Calculated properties

| Crystal | Theory | Remark | Distance to the nearest O atom (at its lowest site) [Å] | Height above the clean surface's outermost atom (at its lowest site) [Å] | Bader charge (at its lowest site) [e] | Magnitude of its Hirshfeld spin moment (at its lowest site) [μB] |
|---|---|---|---|---|---|---|
| a single Co adatom on bare wurtzite ZnO(10-10) | r2SCAN+rVV10 | functionals disagree on its spin | 1.88 | 1.47 | 0.37 | 2.73 |